Simulation summary

Task: estimate the HSE06 hybrid DFT result for an O vacancy near the interface of SiO2 on Si(001) (model 3) (2.7 Å into the amorphous SiO2 from interface 1, at a site bonded to 2 Si) (remark: one site in one model; not converged with the cell's size; this method missed its lab check).
Answer: effective correlation energy U (charge +1) -3.25 eV

Q: What does RPBE ΔSCF on r2SCAN+rVV10 geometries give for an N atom (in NH2; bonded to 2 H, and to 2 Ru of the surface) of the adsorbed product of the step NH3 → NH2* + H* (NH3 dissociates at a bond to H) on Ru(0001), with a quarter layer of O in hcp hollows (2×2) (coverage 0.99 per nm²) (remark: not checked against measurements; the product may have lower forms)?
A: The core-level N 1s binding-energy shift (relative to N bonded to 3 H in gaseous NH3, after adding the adsorbate-free surface's work function) is -2.48 eV.

Q: What does rev-vdW-DF2 with HSE06 band edges give for a Gd dopant on a Zr site (GdZr) in t-zirconia (with the pure elements as reservoirs) (remark: the guest's 4f shell is frozen; not checked against measurements)?
A: The formation energy with Fermi level in mid gap is 0.86 eV and the most stable charge with Fermi level in mid gap is -1 e.

Task: estimate the rev-vdW-DF2 result for vanadium on W's site beside C on S's site in free-standing monolayer 2H-WS2 (remark: such values missed their lab check).
Answer: transition level above valence band (-1/-2) 2.41 eV, transition level below conduction band (-1/-2) -0.54 eV and transition level relative to the vacuum level (-1/-2) -3.52 eV

Q: What does LAK give for tetragonal diplatinum silicide (remark: not checked against measurements)?
A: The product ρλ of resistivity and mean free path (constant mean free path, along a) is 17.1 ×10⁻¹⁶ Ω m², the product ρλ of resistivity and mean free path (constant mean free path, along c) is 6.29 ×10⁻¹⁶ Ω m² and the product ρλ of resistivity and mean free path (constant mean free path, averaged over directions) is 10.9 ×10⁻¹⁶ Ω m².

Task: estimate the r2SCAN meta-GGA result for a Ga atom (bonded to 4 O; 3.85 Å from the defect) (the lower in shift of 2 such) at interstitial H (charge -1; as a hydroxyl; nearest metals Ga at 2.4 Å, Ga at 2.5 Å, Zn at 2.5 Å, Zn at 2.7 Å and In at 2.9 Å) in amorphous InGaZnO4 of low density (5.53 g/cm³) (remark: not checked against measurements; a learned potential made the glass; metals trap two of the electrons, and in HSE06 such forms are almost never as stable as charge +1; includes a lasting rearrangement of the glass; without the cell's charged background, about 0.2 eV higher per unit of positive charge; with the core hole its sign may differ).
Answer: initial-state Ga 1s binding-energy shift (relative to its element's mean in the defect-free film) 0.15 eV and initial-state Ga 1s binding-energy shift (relative to the same atom without the defect) -0.07 eV

Q: What does transition-state theory on rev-vdW-DF2//r2SCAN+rVV10 give for the reaction O-H* + MoO2Cl2 → O-MoO2Cl* + HCl at a full inhibitor layer of 1-octanethiol (bound by OctSH + OH* → C8H17S* + H2O; 4.5 per nm²), less one molecule per cell, on amorphous Al2O3 with 7.2 OH per nm² (1.11 nm² cell, gas at 10 Pa) (remark: not checked against measurements; one patch of a glass that a learned potential made; the slab has a lower form; with estimated vibrations)?
A: The log10 of the rate constant of the reaction from the adsorbed state in s⁻¹ (400 °C) is 6.8.

Task: estimate the one-shot HSE06 on r2SCAN+rVV10 orbitals and geometries result for a free-standing (0001) film of 8 cation layers cut from layered hexagonal (P63/mmc) AlN (indexed on a 3.3 × 3.3 × 4.1 Å cell, bare) (remark: not checked against measurements; the k-mesh can miss a band edge).
Answer: electron affinity (from the bulk band edge, mean of both faces) 0.84 eV

Task: estimate the RPBE on rescaled r2SCAN geometries result for a freestanding (111) thin film (t = 0.78 nm) of ruthenium aluminide (space group Pm-3m) (9 atomic layers, both faces Al-terminated, with 6.5 N atoms/nm² adsorbed in an ordered layer on the top face, 300 K, current along [10-1]) (remark: not checked against measurements).
Answer: ballistic conductance per width (Fermi level shifted by -0.2 eV) 5.98 G₀/nm, ballistic conductance per width (Fermi level shifted by -0.1 eV) 5.24 G₀/nm, ballistic conductance per width (Fermi level shifted by +0.1 eV) 4.22 G₀/nm and ballistic conductance per width (Fermi level shifted by +0.2 eV) 4.80 G₀/nm

Q: What does r2SCAN+rVV10 give for Al(NMe2)3 adsorbed on α-cristobalite SiO2(101) with 4.9 single silanols per nm² (coverage 0.61 per nm², intact) (remark: at best metastable, as a reacted form is lower in r2SCAN+rVV10)?
A: The deformation energy of the surface is 0.69 eV, the deformation energy of the adsorbate is 1.15 eV, the interaction energy of the deformed adsorbate and surface is -3.43 eV and the nonlocal dispersion term of the adsorption energy is -0.48 eV.

Task: estimate the ωB97M-V//ωB97X-D3(BJ) result for electron-impact cracking of Co(CO)(NO)(PH$_{3}$) gas to Co(CO)(PH$_{3}$)⁺ + NO + 2e⁻ (remark: not checked against measurements; unsure, as CCSD(T) disagrees; spin-contaminated).
Answer: thermochemical threshold energy at 0 K 7.54 eV

Q: What does r2SCAN+rVV10 give for monoclinic (P21/c) HfO2 with Ti on 6.25% of the cation sites (clamped to the polar phase's (111) plane at +1% biaxial strain, in its own lowest orientation, one quasi-random Hf30Ti2O64 cell) (remark: the monoclinic phase is strongly distorted)?
A: The effective coordination number of Ti is 5.3, the mean bond length of Ti is 1.963 Å, the effective coordination number of Hf is 6.1, the mean bond length of Hf is 2.109 Å, the effective coordination number of O is 3.1 and the mean bond length of O is 2.101 Å.

Q: What does ωB97M-V//ωB97X-D3(BJ) give for electron-impact cracking of RhF(NH$_{2}$) gas to RhF⁺ + NH$_{2}$ + 2e⁻ (remark: not checked against measurements; a ground state's spin is unsure)?
A: The thermochemical threshold energy at 0 K is 11.85 eV.

Task: estimate the rev-vdW-DF2 result for Mo(N(CH3)2)N adsorbed on Mo/N-terminated β-Mo2N(001) (remark: this method missed its lab check).
Answer: formation energy (against Mo(s), CH4(g), NH3(g) and H2(g)) 1.37 eV

Q: What does ωB97M-V//ωB97X-D3(BJ) give for the gas-phase dissociation AlCl2(StBu)⁺ → AlCl2⁺ + StBu (remark: not checked against measurements)?
A: The dissociation energy at 0 K is 2.71 eV.

Q: What does r2SCAN+rVV10 on r2SCAN geometries give for cleavage on the (110) plane of NiSi2 (space group Fm-3m) (fluorite-type structure, cut between atomic planes 1.90 Å apart, with Ni and Si outermost on both sides) (remark: not checked against measurements)?
A: The relaxed work of separation (both faces together, in the 1×1 cell) is 2.95 J/m², the rigid work of separation (both faces together, unrelaxed) is 3.23 J/m² and the peak traction (in rigid separation, estimated at r2SCAN's peak opening) is 24.8 GPa.